First-principles data

1. zinc-blende AlAs [No. 216], B dopant on an As site (B_{As}), neutral defect with 2 unpaired electrons: PBEsol (remark: its small supercell probably lowers the symmetry; rough, as its electronic state depends on the k-points; sensitive to a small gap between the defect's levels) longitudinal force constant ΦL(B–Al) for the 3 Al atoms nearest to B 6.2 eV/Å², bond-stretching force constant k between B and its 4th closest Al atom 6.4 eV/Å²